Formula; Symmetry; Case; Method; Remark; Result
cubic GaAs; -; C_As-V_As complex, net spin 0 μB at charge 0 and 1 μB at charge -1, in a metastable form at charge 0; DD-r2SCAN; "one charge is never the lowest (negative U); such values missed their lab check"; "reorganisation energy λ for q = 0, starting at the q = -1 equilibrium geometry 0.38 eV; HR factor, q = 0, starting at the q = -1 geometry 31; effective phonon energy ħΩ in charge state 0, along the 0/-1 configuration coordinate 12 meV; reorganisation energy λ for q = -1, starting at the q = 0 equilibrium geometry 0.47 eV; HR factor, q = -1, starting at the q = 0 geometry 37; effective phonon energy ħΩ in charge state -1, along the 0/-1 configuration coordinate 13 meV"
4H-SiC; P63mc; Si on C's site next to interstitial F, on the quasi-cubic site of C, net spin 1 μB at charge +2 and 0 μB at charge +1, in a metastable form at charge +1; HISS; "one charge is never the lowest (negative U); such values missed their lab check"; "reorganisation energy λ for q = +2, starting at the q = +1 equilibrium geometry 0.68 eV; HR factor, q = +2, starting at the q = +1 geometry 16; effective phonon energy ħΩ in charge state +2, along the +2/+1 configuration coordinate 38 meV; reorganisation energy λ for q = +1, starting at the q = +2 equilibrium geometry 0.90 eV; HR factor, q = +1, starting at the q = +2 geometry 17; effective phonon energy ħΩ in charge state +1, along the +2/+1 configuration coordinate 48 meV"
monoclinic HfO2; P21/c; Mg on Hf's site next to Ti on Hf's site, net spin 0 μB at charge 0 and 1 μB at charge -1, in a metastable form at charge 0; DD-r2SCAN; "may be a broken-symmetry spin state; one charge is never the lowest (negative U); from an extrapolated curve; such values missed their lab check"; "reorganisation energy λ for q = 0, starting at the q = -1 equilibrium geometry 1.21 eV; HR factor, q = 0, starting at the q = -1 geometry 40"
diamond cubic Si; -; Sb_Si-Zn_Si complex, net spin 1 μB at charge 0 and 0 μB at charge -1; HISS; such values missed their lab check; "reorganisation energy λ for q = 0, starting at the q = -1 equilibrium geometry 0.16 eV; HR factor, q = 0, starting at the q = -1 geometry 6.6; effective phonon energy ħΩ in charge state 0, along the 0/-1 configuration coordinate 24 meV; reorganisation energy λ for q = -1, starting at the q = 0 equilibrium geometry 0.20 eV; HR factor, q = -1, starting at the q = 0 geometry 6.9; effective phonon energy ħΩ in charge state -1, along the 0/-1 configuration coordinate 29 meV"
beta-Si3N4; -; O_N-V_N complex, on the N site with 3 Si neighbours at a mean 1.73 Å and the N site with 3 Si neighbours at a mean 1.74 Å, net spin 0 μB at charge 0 and 1 μB at charge -1, in a metastable form at charge -1; DD-r2SCAN; such values missed their lab check; "reorganisation energy λ for q = 0, starting at the q = -1 equilibrium geometry 1.07 eV; HR factor, q = 0, starting at the q = -1 geometry 21; effective phonon energy ħΩ in charge state 0, along the 0/-1 configuration coordinate 44 meV; reorganisation energy λ for q = -1, starting at the q = 0 equilibrium geometry 0.97 eV; HR factor, q = -1, starting at the q = 0 geometry 19; effective phonon energy ħΩ in charge state -1, along the 0/-1 configuration coordinate 43 meV"
alpha-quartz SiO2; -; V_Si-H_i complex, net spin 1 μB at charge -2 and 0 μB at charge -3, in a metastable form at charge -3; DD-r2SCAN; "one charge is never the lowest (negative U); an unsure charge correction; such values missed their lab check"; "reorganisation energy λ for q = -2, starting at the q = -3 equilibrium geometry 1.94 eV; reorganisation energy λ for q = -3, starting at the q = -2 equilibrium geometry 2.73 eV"
wurtzite GaN; -; Fe_Ga-F_i complex, net spin 4 μB at charge 0 and 5 μB at charge -1; DD-r2SCAN; "the same atoms are lower as another defect; such values missed their lab check"; "reorganisation energy λ for q = 0, starting at the q = -1 equilibrium geometry 0.56 eV; HR factor, q = 0, starting at the q = -1 geometry 9.6; effective phonon energy ħΩ in charge state 0, along the 0/-1 configuration coordinate 52 meV; reorganisation energy λ for q = -1, starting at the q = 0 equilibrium geometry 0.67 eV; HR factor, q = -1, starting at the q = 0 geometry 12; effective phonon energy ħΩ in charge state -1, along the 0/-1 configuration coordinate 52 meV"
θ-Al2O3; C2/m, monoclinic; V_O, on the O site with 3 Al neighbours at a mean 1.79 Å, net spin 0 μB at charge 0 and 1 μB at charge -1; HISS; such values missed their lab check; "reorganisation energy λ for q = 0, starting at the q = -1 equilibrium geometry 1.34 eV; HR factor, q = 0, starting at the q = -1 geometry 20; effective phonon energy ħΩ in charge state 0, along the 0/-1 configuration coordinate 60 meV; reorganisation energy λ for q = -1, starting at the q = 0 equilibrium geometry 1.28 eV; HR factor, q = -1, starting at the q = 0 geometry 19; effective phonon energy ħΩ in charge state -1, along the 0/-1 configuration coordinate 61 meV"
cubic Y2O3; -; Ge_Y, on the Y site with 6 O neighbours at a mean 2.28 Å, net spin 0 μB at charge +1 and 1 μB at charge 0; HSE06 hybrid DFT; "one charge is never the lowest (negative U); from an extrapolated curve; such values missed their lab check"; reorganisation energy λ for q = 0, starting at the q = +1 equilibrium geometry 1.76 eV
rutile GeO2; P42/mnm; Ag on Ge's site, net spin 0 μB at charge +1 and 1 μB at charge 0, in a metastable form at charge +1; HSE06 hybrid DFT; such values missed their lab check; "reorganisation energy λ for q = +1, starting at the q = 0 equilibrium geometry 0.85 eV; HR factor, q = +1, starting at the q = 0 geometry 12; effective phonon energy ħΩ in charge state +1, along the +1/0 configuration coordinate 63 meV; reorganisation energy λ for q = 0, starting at the q = +1 equilibrium geometry 0.94 eV; HR factor, q = 0, starting at the q = +1 geometry 13; effective phonon energy ħΩ in charge state 0, along the +1/0 configuration coordinate 65 meV"
HfZrO4; Pc; C on O's site, on the O site with 2 Hf + 2 Zr neighbours at a mean 2.19 Å, and after taking an electron on the O site with 2 Hf + 2 Zr neighbours at a mean 2.19 Å, net spin 0 μB at charge +4 and 1 μB at charge +3, in a metastable form at charge +3; HSE06 hybrid DFT; "it has rearranged away from the named sites; from an extrapolated curve; such values missed their lab check"; "reorganisation energy λ for q = +3, starting at the q = +4 equilibrium geometry 1.15 eV; HR factor, q = +3, starting at the q = +4 geometry 45"
monoclinic ZrO2; -; Sr_Zr, net spin 0 μB at charge 0 and 1 μB at charge -1, in a metastable form at charge -1; HISS; "one charge is never the lowest (negative U); from an extrapolated curve; such values missed their lab check"; reorganisation energy λ for q = 0, starting at the q = -1 equilibrium geometry 3.72 eV